1. Y3RuAl3Sn2 [P-62m], (10-10) surface, 6.2 Å film: PBEsol work function 3.72 eV
2. L10 PtV, (101) face, 6.6 Å slab: LDA work function 5.10 eV